Computed values

crystal & space group & case & functional & remark & result \\
\hline
orthorhombic magnesium metagermanate & Pbca & Li at the Mg position, on the 8c site with fractional coordinates (0.16, 0.12, 0.51) & HSE06 & further charges may be stable & transition level above valence band (0/-1) 1.14 eV; transition level below conduction band (0/-1) 3.86 eV \\
tetragonal MnPd$_7$P$_2$ & I4/mmm & (101)-oriented surface, terminated by a half-occupied layer of Pd over Mn & r2SCAN & - & work function 4.3 eV \\
Ba2MgPd & R3m & - & r²SCAN+rVV10 & - & computed band gap 0.0 eV \\
baddeleyite (zirconium dioxide) & - & complex formed by Mg at the Zr position and a F interstitial defect & HSE06 & Mg_Zr–F_i(-1) can rearrange into a lower defect; Mg_Zr–F_i can rearrange into a lower defect; the host may rearrange around F_i(0); F_i can rearrange into a lower defect & binding energy (positive if they attract) (between neutral defects) 0.39 eV \\
monoclinic Dy$_2$OS$_2$ & P2$_1$/c & S antisite on the O site & r²SCAN with HSE06 band edges & 4f levels left out & transition level above valence band (+2/0) 0.66 eV; transition level below conduction band (+2/0) 2.89 eV \\
Ba$_{0.5}$Sr$_{0.5}$MoO$_4$ & I4$_1$/a & statistically disordered mixed crystal & r2SCAN & - & volume 16 Å³ per atom \\
tetragonal Ba$_4$SrSn$_5$O$_{15}$ & P4/mmm & (001)-oriented surface, terminated by SnO$_2$ over SrO, from the bulk band edges & HSE06 & - & electron affinity 3.6 eV \\
tetragonal NpOI & P4/nmm & - & r²SCAN+rVV10 & - & layer spacing in the crystal 8.92 Å; shortest contact between layers 4.21 Å \\
cubic K2PtBr6 & Fm-3m & (110) surface, ending in 2 Br over K2PtBr2 & r²SCAN+rVV10 & - & filled surface states above valence top 0.12 eV; tensile surface stress averaged over directions 0.0 N/m \\
orthorhombic barium zinc fluoride & Cmc2$_1$ & O at the F position, lattice site 4a (0 0.47 0.36), growth environment most favourable for its incorporation & r²SCAN with HSE06 band edges & - & formation energy with Fermi level at valence band top (charge +1) 0.55 eV; formation energy with Fermi level at valence band top (charge 0) 1.95 eV; formation energy with Fermi level at valence band top (charge -1) 4.72 eV \\
orthorhombic InAl$_4$Sb$_5$ & Imm2 & small electron polaron & r²SCAN+rVV10 & no self-trapped carrier was found & trapping energy 0.00 eV \\
SrTiVO5 & C2/c & (110) surface, ending in O over SrV & r2SCAN & - & surface energy 0.8 J/m² \\
sinoite (disilicon dinitride oxide) & - & In at the Si position & HSE06 & further charges may be stable & emission width at 300 K (electron capture at charge 0) 0.76 eV \\
Si2SeS3 & Cm & Se on S's site, site 2a at 0.62 0 0.32, in the growth that favours it most & r²SCAN+rVV10 with HSE06 band edges & - & formation energy with Fermi level at valence band top (charge +1) -0.17 eV; formation energy with Fermi level at valence band top (charge 0) 0.02 eV \\
C₁₃H₁₁CdNO₇ & P-1, no. 2 & - & r²SCAN+rVV10 & - & exfoliation energy 23.6 meV/Å²; exfoliation energy 40 meV/atom; exfoliation energy without relaxing the layer 30.6 meV/Å²; layer ionisation energy 5.94 eV \\
FeSi-type RuGe & - & B at the Ge position & HSE06 & - & transition level above valence band (0/-1) 0.00 eV; transition level below conduction band (0/-1) 0.61 eV \\